Computed values

r2SCAN+rVV10 run on amorphous hafnium lanthanum aluminum zirconium oxide (Hf₀.₃₇La₀.₃₁Al₀.₂₅Zr₀.₀₇O₁.₇₂) (remark: a learned potential made the glass) finished: electronic dielectric constant = 3.90, static dielectric constant = 19.0
r2SCAN+rVV10 run on a-(Hf₀.₅₂Ti₀.₄₈)O₂ (remark: a learned potential made the glass) finished: electronic dielectric constant = 5.00, static dielectric constant = 26.3